Calculated properties

MgO in Fm-3m, complex of a H interstitial and Mg-site Li (H_i–Li_Mg), charge -1, spin 1/2, about C3v symmetry, nucleus: Mg with 6 O at 1.98 to 2.12 Å, 3.62 Å from the atom with the most spin, mean of 3 alike by r2SCAN on HSE06 geometries (remark: this charge is never the stable one; the isotropic part lacks core polarization) => ²⁵Mg isotropic hyperfine coupling constant -2.96 MHz, anisotropic ²⁵Mg hyperfine coupling constant b (A∥ = a + 2b) -0.34 MHz